Q: What does PET-OMat-S (machine-learned potential) give for ZrWO5 (space group Pm)?
A: The atomic volume is 14.4 A^3/atom.